Crystal	Case	Theory	Result
isolated neutral Si–Y atom pair	lowest-lying state found, unrestricted orbitals	scalar-relativistic r²SCAN	expectation value of S² (1.1 Å apart) 0.76; expectation value of S² (1.2 Å apart) 0.76; expectation value of S² (1.3 Å apart) 0.76; expectation value of S² (1.4 Å apart) 0.76; expectation value of S² (1.5 Å apart) 0.75; expectation value of S² (1.6 Å apart) 0.76
isolated neutral Ne–Y atom pair	lowest-lying state found, unrestricted orbitals	scalar-relativistic r²SCAN	expectation value of S² (3 Å apart) 1.20; expectation value of S² (3.25 Å apart) 1.20
an isolated pair of neutral Ar and Ru atoms	lowest electronic state found, spin-unrestricted	scalar-relativistic r²SCAN	expectation value of S² (2 Å apart) 2.01; expectation value of S² (2.2 Å apart) 6.01; expectation value of S² (2.4 Å apart) 6.00; expectation value of S² (2.6 Å apart) 6.00; expectation value of S² (2.8 Å apart) 6.00; expectation value of S² (3 Å apart) 6.00
isolated neutral F–Cs atom pair	lowest-lying state found, unrestricted orbitals	scalar-relativistic r²SCAN	expectation value of S² (0.5 Å apart) 2.02; expectation value of S² (0.6 Å apart) 0.00; expectation value of S² (0.7 Å apart) 0.00; expectation value of S² (0.8 Å apart) 0.00; expectation value of S² (0.9 Å apart) 0.00; expectation value of S² (1 Å apart) 0.00
isolated neutral Cl–Sn atom pair	lowest-lying state found, unrestricted orbitals	scalar-relativistic r²SCAN	expectation value of S² (1.2 Å apart) 0.76; expectation value of S² (1.3 Å apart) 0.76; expectation value of S² (1.4 Å apart) 0.76; expectation value of S² (1.5 Å apart) 0.76; expectation value of S² (1.6 Å apart) 0.76; expectation value of S² (1.8 Å apart) 0.76
isolated neutral F–Pt atom pair	lowest-lying state found, unrestricted orbitals	scalar-relativistic r²SCAN	expectation value of S² (1.2 Å apart) 0.76; expectation value of S² (1.3 Å apart) 0.76; expectation value of S² (1.4 Å apart) 0.76; expectation value of S² (1.5 Å apart) 0.76; expectation value of S² (1.6 Å apart) 0.77
isolated neutral Kr–Cd atom pair	lowest-lying state found, unrestricted orbitals	scalar-relativistic r²SCAN	expectation value of S² (1.3 Å apart) 0.00; expectation value of S² (1.4 Å apart) 0.00; expectation value of S² (1.5 Å apart) 0.00; expectation value of S² (1.6 Å apart) 0.00; expectation value of S² (1.8 Å apart) 0.00; expectation value of S² (2 Å apart) 0.00
isolated neutral O–K atom pair	lowest-lying state found, unrestricted orbitals	scalar-relativistic r²SCAN	expectation value of S² (1.4 Å apart) 0.75; expectation value of S² (1.5 Å apart) 0.75; expectation value of S² (1.6 Å apart) 0.75; expectation value of S² (1.8 Å apart) 0.76
isolated neutral Ca–Se atom pair	lowest-lying state found, unrestricted orbitals	scalar-relativistic r²SCAN	expectation value of S² (2 Å apart) 0.00; expectation value of S² (2.2 Å apart) 0.00
isolated neutral Ti–Co atom pair	lowest-lying state found, unrestricted orbitals	scalar-relativistic r²SCAN	expectation value of S² (1.1 Å apart) 0.77; expectation value of S² (1.2 Å apart) 0.76; expectation value of S² (1.3 Å apart) 0.76; expectation value of S² (1.4 Å apart) 0.76; expectation value of S² (1.5 Å apart) 0.77; expectation value of S² (1.6 Å apart) 0.78
isolated neutral Kr–Ir atom pair	lowest-lying state found, unrestricted orbitals	scalar-relativistic r²SCAN	expectation value of S² (2.4 Å apart) 3.76; expectation value of S² (2.6 Å apart) 3.76; expectation value of S² (2.8 Å apart) 3.75
isolated neutral Sc–Mn atom pair	lowest-lying state found, unrestricted orbitals	scalar-relativistic r²SCAN	expectation value of S² (0.2 Å apart) 2.00; expectation value of S² (0.25 Å apart) 2.01; expectation value of S² (0.3 Å apart) 2.01; expectation value of S² (0.35 Å apart) 2.01; expectation value of S² (0.4 Å apart) 2.01; expectation value of S² (0.45 Å apart) 2.01
isolated neutral Ne–Ru atom pair	lowest-lying state found, unrestricted orbitals	scalar-relativistic r²SCAN	expectation value of S² (3 Å apart) 6.00
an isolated pair of neutral B and Ir atoms	lowest electronic state found, spin-unrestricted	scalar-relativistic r²SCAN	expectation value of S² (0.2 Å apart) 0.00; expectation value of S² (0.25 Å apart) 0.00; expectation value of S² (0.3 Å apart) 0.00; expectation value of S² (0.35 Å apart) 0.00; expectation value of S² (0.4 Å apart) 0.00; expectation value of S² (0.45 Å apart) 0.00
an isolated pair of neutral C and P atoms	lowest electronic state found, spin-unrestricted	scalar-relativistic r²SCAN	expectation value of S² (1.3 Å apart) 0.77; expectation value of S² (1.4 Å apart) 0.78
isolated neutral Li–Tc atom pair	lowest-lying state found, unrestricted orbitals	scalar-relativistic r²SCAN	expectation value of S² (1.4 Å apart) 6.01; expectation value of S² (1.5 Å apart) 6.01; expectation value of S² (1.6 Å apart) 6.01; expectation value of S² (1.8 Å apart) 6.10; expectation value of S² (2 Å apart) 6.11; expectation value of S² (2.2 Å apart) 6.16
isolated neutral V–W atom pair	lowest-lying state found, unrestricted orbitals	scalar-relativistic r²SCAN	expectation value of S² (0.7 Å apart) 0.75; expectation value of S² (0.8 Å apart) 0.75; expectation value of S² (0.9 Å apart) 0.75; expectation value of S² (1 Å apart) 0.75; expectation value of S² (1.1 Å apart) 0.75; expectation value of S² (1.2 Å apart) 0.75
isolated neutral He–Sr atom pair	lowest-lying state found, unrestricted orbitals	scalar-relativistic r²SCAN	expectation value of S² (2.2 Å apart) 0.00; expectation value of S² (2.4 Å apart) 0.00; expectation value of S² (2.6 Å apart) 0.00; expectation value of S² (2.8 Å apart) 0.00; expectation value of S² (3 Å apart) 0.00; expectation value of S² (3.25 Å apart) 0.00
isolated neutral K–Pd atom pair	lowest-lying state found, unrestricted orbitals	scalar-relativistic r²SCAN	expectation value of S² (0.6 Å apart) 0.76; expectation value of S² (0.7 Å apart) 0.75; expectation value of S² (0.8 Å apart) 0.75; expectation value of S² (0.9 Å apart) 0.75; expectation value of S² (1 Å apart) 0.75; expectation value of S² (1.1 Å apart) 0.75
isolated neutral C–Sr atom pair	lowest-lying state found, unrestricted orbitals	scalar-relativistic r²SCAN	expectation value of S² (0.4 Å apart) 0.68; expectation value of S² (0.45 Å apart) 0.00; expectation value of S² (0.5 Å apart) 0.00; expectation value of S² (0.6 Å apart) 0.00; expectation value of S² (0.7 Å apart) 0.00; expectation value of S² (0.8 Å apart) 0.00
isolated neutral Si–Pb atom pair	lowest-lying state found, unrestricted orbitals	scalar-relativistic r²SCAN	expectation value of S² (0.25 Å apart) 2.01; expectation value of S² (0.3 Å apart) 0.00; expectation value of S² (0.35 Å apart) 2.00; expectation value of S² (0.4 Å apart) 2.00; expectation value of S² (0.45 Å apart) 2.00; expectation value of S² (0.5 Å apart) 2.00
isolated neutral He–Ru atom pair	lowest-lying state found, unrestricted orbitals	scalar-relativistic r²SCAN	expectation value of S² (0.3 Å apart) 2.00; expectation value of S² (0.35 Å apart) 2.00; expectation value of S² (0.4 Å apart) 2.00; expectation value of S² (0.45 Å apart) 2.00; expectation value of S² (0.5 Å apart) 2.00; expectation value of S² (0.6 Å apart) 2.01
isolated neutral Na–Os atom pair	lowest-lying state found, unrestricted orbitals	scalar-relativistic r²SCAN	expectation value of S² (0.6 Å apart) 3.76; expectation value of S² (0.7 Å apart) 3.76; expectation value of S² (0.8 Å apart) 3.76; expectation value of S² (0.9 Å apart) 3.77; expectation value of S² (1 Å apart) 0.93; expectation value of S² (1.1 Å apart) 0.76
isolated neutral Kr–Pt atom pair	lowest-lying state found, unrestricted orbitals	scalar-relativistic r²SCAN	expectation value of S² (0.8 Å apart) 0.00; expectation value of S² (0.9 Å apart) 0.00; expectation value of S² (1 Å apart) 0.00; expectation value of S² (1.1 Å apart) 0.00; expectation value of S² (1.2 Å apart) 0.00; expectation value of S² (1.3 Å apart) 0.00
isolated neutral La–Lu atom pair	lowest-lying state found, unrestricted orbitals	scalar-relativistic r²SCAN	expectation value of S² (0.9 Å apart) 2.01; expectation value of S² (1 Å apart) 2.01; expectation value of S² (1.1 Å apart) 2.02; expectation value of S² (1.2 Å apart) 2.02; expectation value of S² (1.3 Å apart) 6.01; expectation value of S² (1.4 Å apart) 6.01
isolated neutral Br–Pb atom pair	lowest-lying state found, unrestricted orbitals	scalar-relativistic r²SCAN	expectation value of S² (2.4 Å apart) 0.75
isolated neutral Br–Rb atom pair	lowest-lying state found, unrestricted orbitals	scalar-relativistic r²SCAN	expectation value of S² (2.2 Å apart) 0.00; expectation value of S² (2.4 Å apart) 0.00
isolated neutral S–Rb atom pair	lowest-lying state found, unrestricted orbitals	scalar-relativistic r²SCAN	expectation value of S² (1.8 Å apart) 0.76; expectation value of S² (2 Å apart) 0.76; expectation value of S² (2.2 Å apart) 0.76; expectation value of S² (2.4 Å apart) 0.76
isolated neutral P–Bi atom pair	lowest-lying state found, unrestricted orbitals	scalar-relativistic r²SCAN	expectation value of S² (1.3 Å apart) 0.00; expectation value of S² (1.4 Å apart) 0.00; expectation value of S² (1.5 Å apart) 0.00; expectation value of S² (1.6 Å apart) 0.00; expectation value of S² (1.8 Å apart) 0.00; expectation value of S² (2 Å apart) 0.00
isolated neutral He–Hf atom pair	lowest-lying state found, unrestricted orbitals	scalar-relativistic r²SCAN	expectation value of S² (2.4 Å apart) 2.12; expectation value of S² (2.6 Å apart) 2.13; expectation value of S² (2.8 Å apart) 2.13; expectation value of S² (3 Å apart) 2.02; expectation value of S² (3.25 Å apart) 2.02
an isolated pair of neutral Co and Y atoms	lowest electronic state found, spin-unrestricted	scalar-relativistic r²SCAN	expectation value of S² (1.2 Å apart) 0.05; expectation value of S² (1.3 Å apart) 0.18; expectation value of S² (1.4 Å apart) 0.22; expectation value of S² (1.5 Å apart) 0.20; expectation value of S² (1.6 Å apart) 0.16; expectation value of S² (1.8 Å apart) 0.00
isolated neutral B–Pt atom pair	lowest-lying state found, unrestricted orbitals	scalar-relativistic r²SCAN	expectation value of S² (0.5 Å apart) 0.76; expectation value of S² (0.6 Å apart) 0.76; expectation value of S² (0.7 Å apart) 0.76; expectation value of S² (0.8 Å apart) 0.75; expectation value of S² (0.9 Å apart) 0.76; expectation value of S² (1 Å apart) 0.76